Simulation summary

formula  space group  functional  result
RbLa3Te4  R-3m, no. 166  DFT (PBEsol)  phonon-limited resistivity at 300 K along the best direction 53.63 μΩ cm; ratio of the highest to the lowest resistivity by direction 11.50; resistivity at 300 K of a square wire 8 nm wide 74.7 μΩ cm
TcSb  P63/mmc, no. 194  r2SCAN, Reuss's bound at 300 K  Reuss bulk modulus at 300 K by r2SCAN 150 GPa
argyrodite Li6O(PO4)Cl  -  r2SCAN+rVV10  asymmetry η of the gradient at Li 0.82; quadrupole coupling of ⁷Li 0.290 MHz
GeIrSe  P21/c, no. 14  r2SCAN+rVV10  mean electron mass 1.22 electron masses
AlICl6  P21, no. 4  r2SCAN+D4  net moment 0.00 μB per atom
CsBrF4  Immm, no. 71  r2SCAN+rVV10  change of the mean refractive index with pressure 24.43 10⁻³ per GPa; largest acousto-optic figure of merit for longitudinal sound 22.53 10⁻¹⁵ s³/kg; largest Brillouin figure n⁷p²/ρv 232.2 10⁻⁹ m² s/kg
MgIr2Ga  Fm-3m, no. 225  DFT (PBEsol)  phonon-limited resistivity at 300 K along the best direction 2.90 μΩ cm; ratio of the highest to the lowest resistivity by direction 1.00; phonon-limited resistivity at 77 K by Ziman's formula 0.52 μΩ cm; rise of the phonon-limited resistivity with temperature at 300 K 0.36 % per K; Drude lifetime of the electrons at 300 K 35.7 fs; plasma energy in PBEsol 6.88 eV
LaGaSi  I41md  phonons alone in r2SCAN, at 300 K  mean free path of electrons at 300 K in r2SCAN 8.0 nm